{"formula": "amorphous InGaZnO4 generated with a cooling rate of 270 K/ps", "case": "O atom (of a hydroxyl; neighbours Ga at 2.00 Å (which has 4 O), Zn at 2.04 Å (4 O), Zn at 2.10 Å (4 O); H at 0.983 Å; 0.98 Å from the defect) at interstitial H (charge +1; as a hydroxyl; nearest metals Ga at 2.4 Å, Zn at 2.4 Å, Zn at 2.6 Å, Zn at 2.9 Å and Zn at 3.2 Å), broadened by 1 eV, energy scale aligned to the experimental peak of ZnO", "xc": "LAK with a full core hole on r2SCAN geometries", "remark": "such values missed their lab check; a learned potential made the glass", "onset of the O K-edge absorption (where the cross-section reaches 0.25 Mb) [eV]": 534.23, "centroid of the O K-edge absorption (over 528 to 548 eV) [eV]": 539.43, "peak energy of the O K-edge absorption (the only peak) [eV]": 537.4}
{"formula": "amorphous mixed oxide of indium, gallium and zinc in the atomic proportions 2:1:1", "case": "O atom (of a hydroxyl; neighbours Zn at 2.03 Å (which has 4 O), In at 2.21 Å (5 O), In at 2.38 Å (7 O); H at 0.969 Å; 0.97 Å from the defect) at an O vacancy holding two H (charge +2; as one H on metal and a hydroxyl; the missing O was bonded to 3 In and 1 Zn; nearest metals Zn at 1.8 Å, In at 2.1 Å, In at 2.4 Å, In at 2.4 Å and Ga at 3.8 Å)", "xc": "HSE06 on r2SCAN geometries", "remark": "such values missed their lab check; a learned potential made the glass", "quadrupole coupling C_Q of ¹⁷O [MHz]": -6.65, "field-gradient asymmetry η": 0.43}
{"formula": "fragmentation of adsorbed SiCl2N(CH3)2 into N(CH3)2 and SiCl2 adspecies on Si-terminated TaSi2(10-12)", "xc": "rev-vdW-DF2", "remark": "this method missed its lab check; the barrier may be far too high, as the path may not begin at the reactant's lowest pose", "activation barrier from the adsorbed reactant [eV]": 0.87}
{"formula": "gaseous TeCl(NCO)", "case": "name: chloro(isocyanato)tellurium", "xc": "ωB97M-V//ωB97X-D3(BJ)", "remark": "not checked against measurements", "vertical ionization energy [eV]": 8.79, "adiabatic ionization energy [eV]": 8.66, "vertical electron affinity [eV]": 0.86, "adiabatic electron affinity [eV]": 2.66, "anion vertical detachment energy [eV]": 3.96}
{"formula": "HfF4 in the amorphous phase", "case": "reaction Hf(CO)* + CO(g) → Hf(CO)2* at a top Hf atom (originally bonded to 6 F), A = 1.39 nm² per surface cell", "xc": "rev-vdW-DF2//r2SCAN+rVV10", "remark": "not checked against measurements; a state may be metastable; one site of one small amorphous model", "reaction energy of the ligand's uptake [eV]": 0.01}
{"formula": "neutral He atom interacting with a neutral Cl atom in vacuum", "case": "state: lowest found, energy reference: free atoms", "xc": "scalar-relativistic ωB97M-V", "remark": "not checked against measurements", "interaction energy (0.25 Å apart) [eV]": 579.3, "interaction energy (0.3 Å apart) [eV]": 411.7, "interaction energy (0.35 Å apart) [eV]": 298.8, "interaction energy (0.4 Å apart) [eV]": 218.9, "interaction energy (0.45 Å apart) [eV]": 161.3, "interaction energy (0.5 Å apart) [eV]": 119.7}
{"formula": "AlN (wurtzite), B content 2.08% of cation sites", "case": "stress-free, Al47BN48 SQS supercell, one configuration, monodomain", "xc": "PBEsol", "remark": "not checked against measurements", "elastic constant C11 [GPa]": 382, "elastic constant C12 [GPa]": 137, "elastic constant C13 [GPa]": 108, "elastic constant C33 [GPa]": 358, "elastic constant C44 [GPa]": 112}
{"formula": "OSiO* on the Ni-terminated δ-Ni2Si(100) surface (axes b < a < c)", "xc": "RPBE//rev-vdW-DF2", "remark": "the same calculation in rev-vdW-DF2 missed its lab check", "formation energy (against H2O(g), SiH4(g) and H2(g)) [eV]": -0.87}
{"formula": "gaseous VI2", "case": "name: vanadium diiodide", "xc": "ωB97M-V//ωB97X-D3(BJ)", "remark": "not checked against measurements; probably a little low, as the bonds to iodine come out too short", "vertical electron affinity [eV]": 1.93, "anion vertical detachment energy [eV]": 2.18}
{"formula": "reaction IrH(PF3)4(g) + SiCl4(g) + 3/2 H2(g) → IrSi(s) + 4 PF3(g) + 4 HCl(g)", "xc": "CCSD(T) with measured sublimation enthalpies and rev-vdW-DF2's formation energy of the solid", "reaction enthalpy at 298 K [eV]": 4.10}
{"formula": "hexagonal La2O3", "sg": "P-3m1", "case": "Ti on La's site, in its lowest form at each charge", "xc": "DD-r2SCAN", "remark": "not checked against measurements", "relaxation volume (charge +2, Fermi level at the valence band top) [Å³]": 1.3, "relaxation volume (charge +2, Fermi level at the conduction band bottom) [Å³]": 2.2}
{"formula": "CH3NH2(ads) on β-Mo2N(001) (Mo/N-term.)", "xc": "r2SCAN+rVV10//rev-vdW-DF2", "remark": "the same calculation in rev-vdW-DF2 missed its lab check", "adsorption energy (negative if bound) [eV]": -1.57, "formation energy (against CH4(g), NH3(g) and H2(g)) [eV]": -0.42}
{"formula": "ZB GaAs", "case": "defect pair of a B dopant on a Ga site and an O dopant on an As site, in the q = -1 charge state", "xc": "r2SCAN", "Bader charge of Ga (one atom 2.4 Å from the defect's centre) [e]": 0.92, "Bader charge of As (mean over 2 atoms 2.9 Å from the defect's centre) [e]": -0.56, "Bader charge of Ga (mean over 2 atoms 3.0 Å from the defect's centre) [e]": 0.51, "Bader charge of As (one atom 3.4 Å from the defect's centre) [e]": -0.61, "Bader charge of As (mean over 2 atoms 3.7 Å from the defect's centre) [e]": -0.67, "Bader charge of Ga (mean over 2 atoms 3.8 Å from the defect's centre) [e]": 0.65}
{"formula": "SiH3/C54-TiSi2(001), clean surface", "case": "adsorbed without dissociation, 0.64/nm²", "xc": "r2SCAN+rVV10", "remark": "the thin slab distorts; the surface is metastable, as it has a lower form", "deformation energy of the surface [eV]": 0.33, "deformation energy of the adsorbate [eV]": 2.58, "interaction energy of the deformed adsorbate and surface [eV]": -5.86, "nonlocal dispersion term of the adsorption energy [eV]": -0.21, "zero-point energy change on adsorption [eV]": 0.06, "highest harmonic wavenumber of the adsorbate [cm-1]": 2200}
{"formula": "a (110) superlattice of rock-salt MgO and CaO", "case": "3 and 1 cation planes in turn, stress-free, space group Pmmm", "xc": "r2SCAN+rVV10", "remark": "not checked against measurements", "mean bond length of Mg [Å]": 2.153, "shortest bond of Mg [Å]": 2.071, "effective coordination number of Mg": 5.9, "largest displacement of Mg from its ideal site [Å]": 0.07, "mean bond length of Ca [Å]": 2.249, "shortest bond of Ca [Å]": 2.204}
{"formula": "gas-phase reaction ReCp(CO)2(py) → ReCp(CO)(py) + CO", "case": "py: pyridine", "xc": "a collision-limit estimate on CCSD(T)//PBE0-D3(BJ)", "remark": "not checked against measurements; a ground state's spin is unsure", "log10 of an upper bound on the high-pressure rate constant in s⁻¹ (200 °C)": -10.6, "log10 of an upper bound on the high-pressure rate constant in s⁻¹ (300 °C)": -5.6, "log10 of an upper bound on the high-pressure rate constant in s⁻¹ (400 °C)": -2.0}